rVV10 run on SnPt2S6 (No. 162), atomically thin sheet, 1 layer thick finished: ionization potential = 6.53 eV
LDA run on Ni3Al4(001) (No. 12), 4.6 Å thick layer finished: density of states within about 0.2 eV of the Fermi level = 0.594 states/eV per atom